First-principles data

Q: What does rev-vdW-DF2 give for cyclo-C(O)CCCHCHCH adsorbed on Ir(100)?
A: The nearest surface Ir distance from adsorbate O is 2.13 Å, the nearest surface Ir distance from adsorbate C is 2.00 Å, the d(O–C) in the adsorbate is 1.34 Å and the r_max(C–C), adsorbate-internal bonds is 1.47 Å.